{"formula": "manganese gallium tantalum oxide MnGaTaO6", "sg": "P42nm, #102", "xc": "r²SCAN+U", "vibrational free energy (50 K) [meV/atom]": 74, "vibrational free energy (100 K) [meV/atom]": 73, "vibrational free energy (200 K) [meV/atom]": 66, "vibrational free energy (298 K) [meV/atom]": 52, "vibrational free energy (600 K) [meV/atom]": -24, "vibrational free energy (1000 K) [meV/atom]": -179}